Calculated properties

Task: estimate the r2SCAN meta-GGA result for GaIn2La5 (No. 55).
Answer: zz component of the In electric-field-gradient tensor in its principal axis system 5.54 ×10²¹ V/m², electric field gradient asymmetry η at the indium nucleus 0.44, unsigned quadrupole coupling constant (QCC) of In 103 MHz, highest NQR transition frequency for In 17.0 MHz, zz component of the Ga electric-field-gradient tensor in its principal axis system 3.20 ×10²¹ V/m² and electric field gradient asymmetry η at the gallium nucleus 0.34

Task: estimate the r2SCAN+rVV10 result for C18H16Cl2N4Pd (No. 2).
Answer: zz component of the Cl electric-field-gradient tensor in its principal axis system 19.0 ×10²¹ V/m², electric field gradient asymmetry η at the chlorine nucleus 0.16, unsigned quadrupole coupling constant (QCC) of Cl 37.6 MHz and highest NQR transition frequency for Cl 18.9 MHz

Q: What does r2SCAN meta-GGA give for TbFe4P12 (Im-3)?
A: The zz component of the Tb electric-field-gradient tensor in its principal axis system is 0.00 ×10²¹ V/m², the zz component of the Fe electric-field-gradient tensor in its principal axis system is 3.67 ×10²¹ V/m², the electric field gradient asymmetry η at the iron nucleus is 0.00, the zz component of the P electric-field-gradient tensor in its principal axis system is -5.46 ×10²¹ V/m² and the electric field gradient asymmetry η at the phosphorus nucleus is 0.67.

Task: estimate the r2SCAN meta-GGA result for Zn2Ag3Sc (No. 194).
Answer: zz component of the Sc electric-field-gradient tensor in its principal axis system -2.05 ×10²¹ V/m², electric field gradient asymmetry η at the scandium nucleus 0.00, unsigned quadrupole coupling constant (QCC) of Sc 10.9 MHz, highest NQR transition frequency for Sc 2.34 MHz, zz component of the Zn electric-field-gradient tensor in its principal axis system 3.83 ×10²¹ V/m² and electric field gradient asymmetry η at the zinc nucleus 0.00

Q: What does r2SCAN meta-GGA give for Eu2O2Br (No. 12)?
A: The zz component of the Br electric-field-gradient tensor in its principal axis system is 2.01 ×10²¹ V/m², the electric field gradient asymmetry η at the bromine nucleus is 0.36, the unsigned quadrupole coupling constant (QCC) of Br is 15.0 MHz and the highest NQR transition frequency for Br is 7.67 MHz.

Q: What does r2SCAN+rVV10 give for Cd2Cs2AsP (No. 99)?
A: The zz component of the P electric-field-gradient tensor in its principal axis system is -0.58 ×10²¹ V/m² and the electric field gradient asymmetry η at the phosphorus nucleus is 0.00.

Q: What does r2SCAN meta-GGA give for Rh3MnY2Ge4 (No. 115)?
A: The zz component of the Y electric-field-gradient tensor in its principal axis system is 2.99 ×10²¹ V/m², the electric field gradient asymmetry η at the yttrium nucleus is 0.26, the zz component of the Mn electric-field-gradient tensor in its principal axis system is 1.21 ×10²¹ V/m², the electric field gradient asymmetry η at the manganese nucleus is 0.65, the unsigned quadrupole coupling constant (QCC) of Mn is 9.63 MHz and the highest NQR transition frequency for Mn is 2.70 MHz.

Task: estimate the r2SCAN meta-GGA result for Cu3SrK2F12 (No. 166).
Answer: zz component of the K electric-field-gradient tensor in its principal axis system -0.55 ×10²¹ V/m², electric field gradient asymmetry η at the potassium nucleus 0.41, unsigned quadrupole coupling constant (QCC) of K 0.798 MHz, highest NQR transition frequency for K 0.410 MHz, zz component of the Sr electric-field-gradient tensor in its principal axis system 8.58 ×10²¹ V/m² and electric field gradient asymmetry η at the strontium nucleus 0.15

Task: estimate the r2SCAN+rVV10 result for CdRb3Br5 (No. 140).
Answer: zz component of the Cd electric-field-gradient tensor in its principal axis system -2.76 ×10²¹ V/m² and electric field gradient asymmetry η at the cadmium nucleus 0.00

Q: What does r2SCAN meta-GGA give for Ir3Te4S2 (No. 12)?
A: The zz component of the S electric-field-gradient tensor in its principal axis system is -9.41 ×10²¹ V/m², the electric field gradient asymmetry η at the sulfur nucleus is 0.67, the unsigned quadrupole coupling constant (QCC) of S is 15.8 MHz and the highest NQR transition frequency for S is 8.46 MHz.

Task: estimate the r2SCAN+rVV10 result for Hg2KRb2Cl7 (No. 139).
Answer: zz component of the Rb electric-field-gradient tensor in its principal axis system -1.89 ×10²¹ V/m², electric field gradient asymmetry η at the rubidium nucleus 0.00, unsigned quadrupole coupling constant (QCC) of Rb 6.10 MHz, highest NQR transition frequency for Rb 3.05 MHz, zz component of the K electric-field-gradient tensor in its principal axis system 0.29 ×10²¹ V/m² and electric field gradient asymmetry η at the potassium nucleus 0.00

Q: What does r2SCAN meta-GGA give for Al6Ag4Sr (No. 187)?
A: The zz component of the Sr electric-field-gradient tensor in its principal axis system is -3.07 ×10²¹ V/m², the electric field gradient asymmetry η at the strontium nucleus is 0.00, the unsigned quadrupole coupling constant (QCC) of Sr is 22.6 MHz and the highest NQR transition frequency for Sr is 3.77 MHz.